Compound; Symmetry; System; Method; Shortest phosphorus-nickel distance [Å]; P offset from the nearest ideal Ni position [Å]
Ni; Fm-3m; interstitial P, ferromagnetic, most stable site, P next to 6 Ni; RPBE; 2.06; 1.78